First-principles data

chlorine–oxygen-vacancy complex in the vicinity of the Si(001)–Al2O3 interface, interface 1 (upper Si(001) against Al2O3) + 0.2 Å into a-Al2O3 by HISS (remark: one site in one model; not checked against measurements) -> binding energy (positive if bound) relative to a free Cl atom (charge 0 before and after) 0.72 eV, binding energy (positive if bound) relative to a free Cl atom (Fermi level at the VBM of Si) 2.37 eV, binding energy (positive if bound) relative to a free Cl atom (Fermi level at mid-gap of Si) 1.67 eV, binding energy (positive if bound) relative to a free Cl atom (Fermi level at the CBM of Si) 0.97 eV
regular C-C bond with an additional Cl near the polar 4H-SiC/SiO2 interface (model 4), interface 1 (SiO2 on the silicon face, (0001), of 4H-SiC), 1.1 Å into the 4H-SiC by HISS (remark: one site in one model; the passivant doesn't stay bonded at the defect; its depth differs with its charge; not checked against measurements) -> binding energy (positive if bound) relative to a free Cl atom (charge -1 before and after) 2.92 eV, binding energy (positive if bound) relative to a free Cl atom (Fermi level at mid-gap of 4H-SiC) 0.08 eV, binding energy (positive if bound) relative to a free Cl atom (Fermi level at the CBM of 4H-SiC) 1.92 eV
SiO2/Si0.75Ge0.25(110) strained to Si, Si dangling bond (backed by three Si, a centre of the Pb family) with added Cl near the interface, depth in Si0.75Ge0.25 = 0.8 Å, relative to interface 2 by HISS (remark: one site in one model; the site was built around H, so may be tight; a lower structure may be missing; not checked against measurements) -> binding energy (positive if bound) relative to a free Cl atom (charge 0 before and after) 3.00 eV, binding energy (positive if bound) relative to a free Cl atom (Fermi level at the VBM of Si0.75Ge0.25) 2.98 eV, binding energy (positive if bound) relative to a free Cl atom (Fermi level at mid-gap of Si0.75Ge0.25) 3.00 eV, binding energy (positive if bound) relative to a free Cl atom (Fermi level at the CBM of Si0.75Ge0.25) 3.00 eV
•In≡As2O dangling bond with an added Cl, near the Al2O3/InAs(001) interface with In termination, 0.5 Å from interface 2 on the InAs side, bottom cation-terminated InAs(001) surface in contact with Al2O3 by HISS (remark: one site in one model; a nearby site is lower; a lower state of another sort isn't counted; the site was built around H, so may be tight; a lower structure may be missing; includes a wider rearrangement of the stack; not checked against measurements) -> binding energy (positive if bound) relative to a free Cl atom (Fermi level at the VBM of InAs) 1.67 eV, binding energy (positive if bound) relative to a free Cl atom (Fermi level at mid-gap of InAs) 1.94 eV, binding energy (positive if bound) relative to a free Cl atom (Fermi level at the CBM of InAs) 2.22 eV
(V_N + Cl) near the interface of polar-oriented Al0.25Ga0.75N with overlying Si3N4, amorphous Si3N4 on Al0.25Ga0.75N(0001) (metal polarity), interface 1, 1.2 Å into the Si3N4 by HISS (remark: one site in one model; not checked against measurements) -> binding energy (positive if bound) relative to a free Cl atom (charge +2 before and after) 4.31 eV, binding energy (positive if bound) relative to a free Cl atom (charge +1 before and after) 1.49 eV, binding energy (positive if bound) relative to a free Cl atom (Fermi level at the VBM of Al0.25Ga0.75N) 2.51 eV, binding energy (positive if bound) relative to a free Cl atom (Fermi level at mid-gap of Al0.25Ga0.75N) 3.10 eV
an N dangling bond (backed by two Si) with added Cl near the interface of nitrided SiO2 on Si(001), 2.0 Å into the amorphous SiO2 from interface 2 by r2SCAN (remark: one site in one model; the site was built around H, so may be tight; a lower structure may be missing; not checked against measurements) -> binding energy (positive if bound) relative to a free Cl atom (Fermi level at the VBM of Si) 0.97 eV, binding energy (positive if bound) relative to a free Cl atom (Fermi level at mid-gap of Si) 0.59 eV, binding energy (positive if bound) relative to a free Cl atom (Fermi level at the CBM of Si) 0.21 eV